Simulation summary

Q: What does transition-state theory on rev-vdW-DF2//r²SCAN+rVV10 give for tricarbonyl(trimethylenemethane)ruthenium adsorbed on dried amorphous SiO2, with strained, exposed Si and 1.4 free OH per nm² (1.45 nm² cell, gas at 10 Pa) (remark: not checked against measurements; one patch of a glass that a learned potential made; the slab has a lower form)?
A: The log10 of the fractional coverage of physisorbed or chemisorbed intact molecules in equilibrium with the gas at 250 °C, not counting reactions is -9.2.